Simulation summary

BAs0.923N0.077 (F-43m), random alloy
functional: r²SCAN
mixing energy: 131.2 meV/atom
interaction parameter: 3.696 eV per shared site
density: 5.14 g/cm³
volume above Vegard's law: 1.3 %

Mg₂CdSeS₂ (Cmc2₁), self-trapped hole (STH)
functional: r²SCAN+rVV10
trapping energy: 0.27 eV
level above valence band: 1.32 eV
distortion energy: 1.05 eV
hopping barrier: 0.10 eV